Simulation summary

We ran GGA-PBE on GdCo5 (space group P6/mmm) and found that its E_f is -0.10 eV/atom. We ran r²SCAN+U on sodium iron oxide (Na3Fe5O9) (space group No. 2) and found that its E_f is -1.72 eV/atom. When sodium zinc arsenide (NaZn4As3) (space group No. 38) is calculated with r²SCAN+rVV10, the E_f is -0.30 eV/atom. When Fe3Co4Ga intermetallic (space group No. 229) is calculated with GGA-PBE, the E_f is -0.12 eV/atom.